Computed values

Formula  Space group  Theory  Result
lanthanum metaborate (LaB3O6)  P2_1/c  r2SCAN  ⟨q_Bader⟩(La) 2.27 e; ⟨q_Bader⟩(B) 2.44 e; ⟨q_Bader⟩(O) -1.60 e
L21 Cu2DyIn  -  r2SCAN  ⟨q_Bader⟩(Dy) 1.45 e; ⟨q_Bader⟩(Cu) -0.62 e; ⟨q_Bader⟩(In) -0.21 e
calcium monosilicide (CaSi)  Cmcm  r2SCAN  ⟨q_Bader⟩(Ca) 1.33 e; ⟨q_Bader⟩(Si) -1.33 e
KNa2BiI6  C2  r2SCAN+rVV10  ⟨q_Bader⟩(K) 0.81 e; ⟨q_Bader⟩(Na) 0.87 e; ⟨q_Bader⟩(Bi) 1.21 e; ⟨q_Bader⟩(I) -0.63 e
AuCaCu  C2/m  r2SCAN  ⟨q_Bader⟩(Ca) 1.41 e; ⟨q_Bader⟩(Cu) -0.33 e; ⟨q_Bader⟩(Au) -1.08 e
AlAu2MgSc2Zn2  P-4m2  r2SCAN  ⟨q_Bader⟩(Sc) 1.54 e; ⟨q_Bader⟩(Mg) 1.57 e; ⟨q_Bader⟩(Au) -2.15 e; ⟨q_Bader⟩(Zn) -0.74 e; ⟨q_Bader⟩(Al) 1.13 e
Ag5Ca6Ir  Cmmm  r2SCAN  ⟨q_Bader⟩(Ca) 1.33 e; ⟨q_Bader⟩(Ir) -2.13 e; ⟨q_Bader⟩(Ag) -1.16 e
Sn4Ti5  P6_3/mcm  r2SCAN  ⟨q_Bader⟩(Ti) 1.05 e; ⟨q_Bader⟩(Sn) -1.31 e
Mo2O8SmTl  P4/nnc  r2SCAN  ⟨q_Bader⟩(Tl) 0.83 e; ⟨q_Bader⟩(Sm) 2.34 e; ⟨q_Bader⟩(Mo) 2.73 e; ⟨q_Bader⟩(O) -1.08 e
As2Cu2Na3Rb  Pm  r2SCAN  ⟨q_Bader⟩(Rb) 0.68 e; ⟨q_Bader⟩(Na) 0.81 e; ⟨q_Bader⟩(Cu) -0.14 e; ⟨q_Bader⟩(As) -1.42 e
I2O2Sr3  C2/m  r2SCAN+rVV10  ⟨q_Bader⟩(Sr) 1.54 e; ⟨q_Bader⟩(O) -1.50 e; ⟨q_Bader⟩(I) -0.81 e
RhBiSb  P21/c  r2SCAN  ⟨q_Bader⟩(Rh) -0.58 e; ⟨q_Bader⟩(Bi) 0.27 e; ⟨q_Bader⟩(Sb) 0.31 e